## single W adatom on a pseudomorphic monolayer W film on Mo(110)
r2SCAN+rVV10 results
remark: not checked against measurements; the added element's arrangement is assumed
ΔE_hop, easy direction: 0.931 eV

## t-phase HfO2 (space group P42/nmc) with 6.25 cation% Si, stress-free, one quasi-random Hf30Si2O64 cell
r2SCAN results
remark: not checked against measurements; the tetragonal cell is distorted, and is tetragonal only on average; the cell is held, and may deform if free
orientationally averaged ε∞: 4.62

## polar orthorhombic (Pca21) Hf0.5Zr0.5O2 with C on 6.25% of the cation sites, stress-free, one quasi-random Hf15Zr15C2O64 cell, uniform polarization reversal with oxygen crossing the cation planes, through Pbcm
PBEsol results
remark: the same calculation in r2SCAN+rVV10 missed its lab check; real films switch at far lower fields
forward intrinsic coercive field (maximum-slope estimate from the switching path): 30.1 MV/cm
intrinsic Ec from the steepest slope of the path (backward): 49.1 MV/cm

## tetragonal Mo2N (space group I41/amd), random distribution of Cl on the N sublattice, 3.1 per 100 lattice sites, or 9% of the N sites
r2SCAN on PBEsol geometries results
remark: the perfect host distorts too; even the perfect host changes shape in PBEsol, so it may not keep this structure; not fully relaxed
approximate Mo share of the projected DOS at the Fermi level: 95 %
approximate N share of the projected DOS at the Fermi level: 4 %
approximate Cl share of the projected DOS at the Fermi level: 0.0 %

## clean Cu(111), reaction HfCp(NMe2)3 → Hf(C5H5)(NMe2)2* + NMe2* (HfCp(NMe2)3 = (cyclopentadienyl)tris(dimethylamido)hafnium) at a full inhibitor layer of 2,2,6,6-tetramethyl-3,5-heptanedione (enol) (bound by Hthd → C11H19O2* + ½ H2; 1.3 per nm²), 1.48 nm² cell, gas at 10 Pa
transition-state theory on rev-vdW-DF2//r2SCAN+rVV10 results
remark: not checked against measurements; an unconfirmed saddle; the inhibitors move aside, over an unknown barrier; the product can fall back, so it assumes a further step that takes 1 s; with estimated vibrations
common logarithm of the net per-site reaction rate in s⁻¹ at 150 °C, competition from other reactions ignored: -34.1
common logarithm of the net per-site reaction rate in s⁻¹ at 250 °C, competition from other reactions ignored: -30.9
common logarithm of the net per-site reaction rate in s⁻¹ at 350 °C, competition from other reactions ignored: -28.6

## (0001)-oriented β-Si3N4 with surface concentrations of 6.0 × 10¹⁴ NH2/cm² and 6.0 × 10¹⁴ NH/cm², I atom (in H2ISi; bonded to Si) of the adsorbed product of the step N-H* + SiH2I2 → N-SiH2I* + HI, coverage 0.67 per nm²
r2SCAN on r2SCAN+rVV10 geometries results
remark: the product may have lower forms
Bader charge on I in the ground state: -0.62 e
final-state Bader charge of I, including the core-hole charge: 0.10 e
adsorbate's uptake of Bader electrons in response to core ionisation (overstates the charge transfer): 0.17

## reaction H2O* + O* → 2 OH* on Si-terminated tetragonal MoSi2(112) precovered with 14.5 O per nm², 1.24 nm² cell
rev-vdW-DF2 results
remark: this method missed its lab check on clean surfaces' barriers; the surface itself rearranges; the layer has a lower arrangement that the search missed; the layer rearranges into a lower form than its reference; may include a further rebuilding of the surface
reaction barrier referenced to the separately adsorbed reactants: 0.22 eV

## the gas-phase reaction La(NEt2)3 → La(NEt2)2 + NEt2
r2SCAN-D4//PBE0-D3(BJ) results
remark: not checked against measurements
DH_298 (bond dissociation enthalpy): 311.0 kJ mol⁻¹

## monoclinic InGaZnO4 (space group P2/m), Li-on-Zn substitution, with its cations ordered, in its lowest form at each charge
HSEsol results
remark: not checked against measurements
ε(0/1+) − Ev: 0.12 eV
pressure coefficient of ε(+1/0) − EV: -17 meV/GPa
d[EC − ε(+1/0)]/dP: 40 meV/GPa

## isolated system of one neutral hydrogen atom and one neutral sulfur atom, lowest electronic state found, head-on collision, by centre-of-mass energy
scalar-relativistic MP2 results
remark: not checked against measurements
minimum approach distance at an energy of 1 eV: 0.938 Å
minimum approach distance at an energy of 3 eV: 0.887 Å
minimum approach distance at an energy of 10 eV: 0.774 Å
minimum approach distance at an energy of 30 eV: 0.618 Å
minimum approach distance at an energy of 100 eV: 0.4107 Å
minimum approach distance at an energy of 300 eV: 0.2358 Å

## hcp-Ru STGB (10-12)[1-210] with P solute, one solute atom per 0.69 nm²
r2SCAN results
remark: only its sign was checked against measurements
change in Griffith work of interfacial separation per solute atom (Rice-Wang, negative if embrittling), solute kept at the site where cleavage finds it: -0.16 eV
change in ideal work of separation per area, solute remaining where cleavage leaves it: -0.04 J/m2

## O2 on a Ge(100)-(2×1) slab whose dimer atoms each carry one H, coverage 0.78 per nm², intact
HSE06-D3//r2SCAN+rVV10 results
remark: not checked against measurements; at best metastable, as a reacted form is lower in r2SCAN+rVV10; a bond of the surface opens
adsorption energy E_ads (negative = exothermic): -0.90 eV

## SF6 on a Si(100)-(2×1) slab whose dimers each hold one NH2 and one H, with all NH2 on the same side of the row, coverage 0.85 per nm², reacted: split into SF4 (unbound) and 2 × F (on Si), 2 S-F bonds opened
RPBE-D3//r2SCAN+rVV10 results
remark: not checked against measurements; other products may be lower
reactive chemisorption energy, gas-phase reference (negative = exothermic): -4.23 eV

## amorphous InGaZnO_x (In/Ga/Zn molar ratio 1/1/2), O atom (bonded to 2 In, 1 Ga and 1 Zn; 2.45 Å from the defect) at an O vacancy holding one H (charge +1; as H on metal; the missing O was bonded to 1 In, 1 Ga and 2 Zn; nearest metals Zn at 1.6 Å, In at 2.0 Å, Ga at 2.5 Å, Zn at 3.1 Å and Zn at 3.3 Å)
LAK on r2SCAN geometries results
remark: such values missed their lab check; a learned potential made the glass; includes a lasting rearrangement of the glass
¹⁷O quadrupole coupling constant (C_Q): -2.76 MHz

## cubic SrMg (space group Pm-3m), r2SCAN structure
LAK + Boltzmann transport with a constant mean free path results
remark: not checked against measurements
orbital magnetoresistance with the field perpendicular to the current (three-axis average, field × mean free path = 100 T nm): 1.8 %
orbital magnetoresistance with the field perpendicular to the current (three-axis average, field × mean free path = 1000 T nm): 33 %
orbital Δρ∥/ρ0 averaged over three axes at Bℓ = 100 T·nm: 0.38 %
orbital Δρ∥/ρ0 averaged over three axes at Bℓ = 1000 T·nm: 5.7 %

## Ni-doped Σ7 (321)[-111] symmetric tilt grain boundary of bcc W, substituting for W, 2.66 solute atoms per nm²
PBEsol + Landauer transport results
remark: the same calculation in r2SCAN missed its lab check on pure metals' clean boundaries; the solute changed the boundary's structure; may not be converged
excess specific resistance relative to the clean boundary: 0.22 fΩ m²
resistance-area product: 1.32 fΩ m²
mean electron reflection probability: 54.7 %
conductance per area from the Landauer formula: 0.4134 ×10¹⁵ S/m²

## monoclinic ZrO2 (space group P21/c), Hg on Zr's site, net spin 0 μB at charge +2 and 1 μB at charge +1
HSE06 results
remark: the host also self-traps holes; such energies were too low in their lab check
vertical valence-band-to-defect transition energy, initial charge +2: 1.77 eV

## wurtzite AlN (space group P63mc), vacancy of N, in its lowest form at each charge
r2SCAN results
remark: not checked against measurements
ε(0/1+) − Ev: 3.62 eV
pressure coefficient of ε(+1/0) − EV: 0 meV/GPa
d[EC − ε(+1/0)]/dP: 42 meV/GPa

## the gas-phase reaction Al(C2H5)2(acac) → Al(C2H5)2 + acac, acac: acetylacetonate
CCSD(T)//PBE0-D3(BJ) results
remark: not checked against measurements
heat of reaction, ΔH, at 298 K: 577.5 kJ mol⁻¹

## amorphous SiO2 surface with an OH density of 4.1 nm⁻², reaction [C5H9O2]* + HfCp(NMe2)3 → NMe2* + [C5H9O2]Hf(C5H5)(NMe2)2 (HfCp(NMe2)3 = (cyclopentadienyl)tris(dimethylamido)hafnium) at a full inhibitor layer of pivalic acid (bound by tBuCOOH + OH* → C5H9O2* + H2O; 2.8 per nm²), less one molecule per cell,, 1.45 nm² cell
rev-vdW-DF2//r2SCAN+rVV10 results
remark: not checked against measurements; from a constrained structure, not a true saddle; one patch of a glass that a learned potential made; the slab has a lower form
ΔETS (vs. separated reactants): 1.03 eV
activation barrier from the adsorbed state: 1.95 eV

## the gas-phase dissociative ionization e⁻ + Ga(SiH3) → Ga + SiH3⁺ + 2 e⁻
r2SCAN-D4//ωB97X-D3(BJ) results
remark: not checked against measurements
thermochemical onset at 0 K: 10.47 eV

## gaseous YCl3(C2H4), name: trichloro(ethylene)yttrium
ωB97M-V//ωB97X-D3(BJ) results
remark: DFT may falsely share the charge between the ion's pieces
ΔE for relaxation of the cation from the neutral geometry to a weakly bound fragment complex: -1.14 eV

## gas-phase dissociation Hf(NMe2)2(OH)⁺ → Hf(NMe2)(OH)⁺ + NMe2
ωB97M-V//ωB97X-D3(BJ) results
remark: not checked against measurements
0 K dissociation energy: 4.25 eV

## polar orthorhombic (Pca21) Hf0.5Zr0.5O2 with Ca on 9.38% of the cation sites and compensating vacancies on 4.69% of the O sites, stress-free, one quasi-random Zr15Hf14Ca3O61 cell, uniform polarization reversal with oxygen crossing the cation planes, through Pbcm
r2SCAN+rVV10 results
remark: this method missed its lab check; a more distorted form of the stress-free polar phase is lower; real films switch at far lower fields
forward intrinsic coercive field (maximum-slope estimate from the switching path): 21.9 MV/cm
intrinsic Ec from the steepest slope of the path (backward): 18.5 MV/cm